First-principles data

Within r2SCAN+rVV10//rev-vdW-DF2, the reaction CH4* → CH3* + H* on Si-terminated CoSi2(111) precovered with 5.4 CH3 per nm² (1.12 nm² cell) (remark: not checked against measurements; the surface itself rearranges; the layer rearranges into a lower form than its reference) is found to have a ΔE of reaction with adsorbates at infinite separation of -0.55 eV. the reaction Ir(C2H4)2(acac)* + H* → Ir(C2H4)2* + Hacac* on Ir(100) (Hacac: acetylacetone (enol), acac: acetylacetonate) was studied in r2SCAN+rVV10//rev-vdW-DF2 (remark: this method puts whole depositions too far uphill; a bond is so stretched that an adsorbate may be little more than its pieces), where its ΔE of reaction with adsorbates at infinite separation equals -1.06 eV. The reaction B-O + HBr → B-Br + H-O of one molecule with one B-O bond in Si28B6P4O75 glass (a borophosphosilicate with Si, B and P in the atomic proportions 14:3:2) (at one 1.35 Å bond picked for a low product, with the attacked B bonded to 3 O, and the leaving O to 1 B and 1 Si at an angle of 134° to the bond) was studied in rev-vdW-DF2 on r2SCAN+rVV10 geometries (remark: the same calculation in r2SCAN+rVV10 missed its lab check on reaction energies; the glass is a bond-switching model; the attacked bond doesn't fully break), where its E(product) − E(empty glass) − E(free molecule) equals -0.21 eV. Within optB88-vdW//rev-vdW-DF2, the reaction CH3CH(CH3)NCHCH3* → CH3CH(CH3)NCCH3* + H* on Al-terminated NiAl(100) (remark: not checked against measurements) is found to have a ΔE of reaction with adsorbates at infinite separation of -0.19 eV. the reaction Cu(acac)* + H* → Cu* + Hacac* on Al/Cu-terminated θ-CuAl2(101) (Hacac: acetylacetone (enol), acac: acetylacetonate) was studied in rev-vdW-DF2 (remark: this method puts whole depositions too far uphill), where its ΔE of reaction with adsorbates at infinite separation equals 0.75 eV. The etch step (*Si)2(*SiCl)SnCl + Cl2(g) → (*Si)2SnCl2 + *SiCl2 (Cl2 breaking the Sn-Si dimer bond; Sn in place of the reacting Si atom) on Cl-terminated Si(100)-(2×1) (one Cl per dimer atom) (1.18 nm² cell) was studied in rev-vdW-DF2//r2SCAN+rVV10 (remark: not checked against measurements; other bonds change too; the product isn't quite the equation's), where its product energy minus the sum of the isolated reactant energies equals -1.90 eV. the elementary step SiH3Cl* → SiH3* + Cl* on RuSi(110) (CsCl structure, Ru/Si termination) precovered with 14.4 Si nm⁻² (0.97 nm² cell) was studied in rev-vdW-DF2 (remark: not checked against measurements; the surface itself rearranges), where its ΔE of reaction with adsorbates at infinite separation equals -0.56 eV. The reaction B-C + CH3OH → B-OCH3 + H-C of one molecule with one B-C bond in amorphous SiBCN with 8% H (modelled as Si28B24N54C8H10) (at one 1.6 Å bond picked as typical, with the attacked B bonded to 2 N and 1 C, and the leaving C to 2 B and 2 Si at angles of 92°, 118° and 121° to the bond) was studied in rev-vdW-DF2 on r2SCAN+rVV10 geometries (remark: the same calculation in r2SCAN+rVV10 missed its lab check on reaction energies; the glass is a bond-switching model; this glass's gap and easiest reactions may be those of defects), where its E(product) − E(empty glass) − E(free molecule) equals 1.58 eV.